Simulation summary

ordered Si$_{1.25}$Ge$_{1.75}$N$_{4}$ (P1), neutral nitrogen vacancy defect (site 14 of 16), 28 atoms per supercell, pure elements as reference / r²SCAN / defect formation energy 3.96 eV
TiMoSiC$_{3}$ (P3m1), neutral carbon vacancy defect (site 2 of 6), 48 atoms per supercell, pure elements as reference / PET-OMAD-S (machine-learned potential) / defect formation energy 0.03 eV
In$_{3}$Ga$_{3}$P$_{4}$As$_{2}$ (Pmm2), neutral oxygen interstitial defect, 24 atoms per supercell, pure elements as reference / r²SCAN / defect formation energy -1.65 eV
Ti3TaRu3Co (P4mm), neutral Ru-on-Co antisite, 32-atom cell, from the pure elements / MACE-MPA-0 (machine-learned potential) / defect formation energy -0.53 eV
Na$_{2}$NiH$_{4}$ (I4/mmm), neutral sodium vacancy defect, 35 atoms per supercell, pure elements as reference / r2SCAN+rVV10 / defect formation energy 1.05 eV
CaMgIn (Pnma), neutral calcium vacancy defect, 24 atoms per supercell, pure elements as reference / r²SCAN / defect formation energy 2.37 eV
InGa$_{4}$AlSb$_{6}$ (P2), neutral indium-on-gallium antisite (site 2 of 2), 24 atoms per supercell, pure elements as reference / HSE06 (remark: doubtful: it includes the strain energy of another functional's geometry) / defect formation energy 0.16 eV
MoCo$_{6}$Al (P$\bar{6}$m2), neutral cobalt vacancy defect (site 2 of 2), 24 atoms per supercell, pure elements as reference / PET-OMat-S (machine-learned potential) / defect formation energy 1.74 eV
InGa$_{6}$P$_{7}$ (R3m), neutral gallium vacancy defect (site 5 of 6), 42 atoms per supercell, pure elements as reference / r²SCAN / defect formation energy 4.74 eV
ScPdIn5 (P4/mmm), neutral O interstitial, 28-atom cell, from the pure elements / SevenNet-0 (machine-learned potential) / defect formation energy -2.78 eV
Ga6AlAs4Sb3 (P1), neutral Al interstitial, 28-atom cell, from the pure elements / r²SCAN (remark: doubtful) / defect formation energy 3.04 eV
La$_{3}$Rh$_{7}$Au$_{2}$ (C2/m), neutral rhodium vacancy defect (7-fold site), 36 atoms per supercell, pure elements as reference / PET-MAD-S 1.6 (machine-learned potential) / defect formation energy 1.56 eV
NiAgCu$_{2}$Al$_{6}$ (Cm), neutral silver-on-aluminum antisite (site 3 of 6), 30 atoms per supercell, pure elements as reference / vdW-DF2 (remark: doubtful: it includes the strain energy of another functional's geometry) / defect formation energy 0.38 eV
MgLa$_{2}$Sn$_{9}$ (P4/mmm), neutral tin vacancy defect (site 1 of 4), 24 atoms per supercell, pure elements as reference / PBEsol (remark: doubtful) / defect formation energy 0.62 eV
Sr$_{2}$LaInTe$_{4}$ (P2/m), neutral strontium vacancy defect (site 2 of 2), 32 atoms per supercell, pure elements as reference / r2SCAN+rVV10 / defect formation energy 4.17 eV
La$_{8}$As$_{5}$S$_{3}$ (R$\bar{3}$m), neutral native lanthanum interstitial, 32 atoms per supercell, pure elements as reference / r2SCAN+D3(BJ)-ATM+SOC (remark: doubtful: it includes the strain energy of another functional's geometry) / defect formation energy 3.87 eV
InAl$_{5}$N$_{4}$P$_{2}$ (Cm), neutral aluminum vacancy defect (site 1 of 5), 36 atoms per supercell, pure elements as reference / HSE06 (remark: doubtful: it includes the strain energy of another functional's geometry) / defect formation energy 1.42 eV
ScHfIrPd (F$\bar{4}$3m), neutral hafnium-on-iridium antisite, 32 atoms per supercell, pure elements as reference / r2SCAN+D3(BJ) / defect formation energy 3.78 eV
Y$_{2}$IrNi$_{3}$Ga$_{4}$ (P$\bar{4}$m2), neutral gallium vacancy defect (site 3 of 3), 30 atoms per supercell, pure elements as reference / LDA (remark: doubtful: it includes the strain energy of another functional's geometry) / defect formation energy 2.29 eV
CsCu$_{3}$S$_{2}$ (P$\bar{3}$m1), neutral sulfur vacancy defect, 36 atoms per supercell, pure elements as reference / MACE-MPA-0+D3(BJ) (machine-learned potential) / defect formation energy 3.24 eV
Ta$_{4}$NbMo$_{3}$ (Pmmm), neutral tantalum-on-niobium antisite, 32 atoms per supercell, pure elements as reference / r2SCAN+SOC / defect formation energy -0.01 eV
VCrB2 (Amm2), neutral V vacancy, 28-atom cell, from the pure elements / LAK (remark: doubtful: it includes the strain energy of another functional's geometry) / defect formation energy 3.60 eV
Sn$_{2}$Te$_{3}$ (R$\bar{3}$m), neutral hydrogen interstitial defect, supercell size: 35 atoms, chemical potential limit: Sn-rich / r2SCAN+rVV10 / defect formation energy 0.73 eV
PtCu$_{5}$ (Cm), neutral copper vacancy defect (site 4 of 5), supercell size: 36 atoms, chemical potential limit: Cu-rich / r²SCAN / defect formation energy 1.24 eV
Hf$_{6}$Fe$_{5}$Ni (Immm), neutral iron vacancy defect (site 2 of 3), 24 atoms per supercell, pure elements as reference / PBEsol / defect formation energy 1.08 eV
CsLiHgSe2 (C2/m), neutral Se vacancy, 30-atom cell, from the pure elements / r²SCAN / defect formation energy 1.67 eV
VPt$_{14}$Zn (P4/mmm), neutral oxygen interstitial defect, 32 atoms per supercell, pure elements as reference / r²SCAN / defect formation energy 2.10 eV
CaCu3Sn4O12 (Im-3), neutral Cu vacancy, 40-atom cell, from the pure elements / r²SCAN / defect formation energy 3.69 eV
Ti$_{6}$BP$_{2}$ (P$\bar{6}$2m), neutral hydrogen interstitial defect, 27 atoms per supercell, pure elements as reference / PET-MAD-S 1.6 (machine-learned potential) / defect formation energy -0.20 eV
RbK3Na2As2 (P3m1), neutral Rb vacancy, 32-atom cell, from the pure elements / PET-OMat-S (machine-learned potential) / defect formation energy 0.60 eV
Cd$_{4}$ZnSTe$_{4}$ (Cm), neutral tellurium vacancy defect (site 2 of 4), 30 atoms per supercell, pure elements as reference / r²SCAN / defect formation energy 2.56 eV
CuAlSe$_{2}$ (P4$_{2}$/m), neutral aluminum vacancy defect, 32 atoms per supercell, pure elements as reference / MACE-MPA-0+D3(BJ) (machine-learned potential) (remark: doubtful: the cell, or its vacuum, may be too small for this result) / defect formation energy 1.82 eV